DFT results

r²SCAN with spin–orbit coupling run on YSiF7 (space group P21), electrons (remark: The electrons are so heavy that they may hop rather than move in bands, which the calculation assumes) finished: Seebeck coefficient S at T = 900 K and doping concentration 1e+18 cm⁻³ = -802 uV/K, Seebeck coefficient S at T = 900 K and doping concentration 1e+19 cm⁻³ = -604 uV/K, Seebeck coefficient S at T = 900 K and doping concentration 1e+20 cm⁻³ = -405 uV/K, Seebeck coefficient S at T = 900 K and doping concentration 1e+21 cm⁻³ = -204 uV/K